{"formula": "LaLuO3", "sg": "P3m1", "case": "at 3 GPa", "xc": "HSE06@PBE", "calculated E_gap [eV]": 6.06, "observed": "LaLuO3 (perovskite, Pnma) at ambient pressure: optical gap 5.6 eV"}
{"formula": "ZnTe (zinc telluride)", "sg": "P6_422", "case": "+2.4% (11-20) biaxial strain, out-of-plane dimension fixed", "xc": "DFT (LDA)", "calculated E_gap [eV]": 0.34, "observed": "unstrained ZnTe (phase not stated): band gap 2.25 eV (direct, mainly room-temperature values)"}
{"formula": "BaRuCuGe2", "sg": "I-4m2", "xc": "DFT-PBEsol", "calculated E_gap [eV]": 0.00}
{"formula": "BaSiTe3", "sg": "C2/m", "xc": "DFT-HSE06", "calculated E_gap [eV]": 1.70}